First-principles data

Task: estimate the LDA result for As2Ga5Sb3 (Imm2, no. 44).
Answer: computed band-gap energy 0.0 eV

Task: estimate the DD-RSH-CAM+SOC result for RbScTe2 (R-3m, no. 166) (-1% axial strain in the [1-100] direction).
Answer: computed band-gap energy 1.6 eV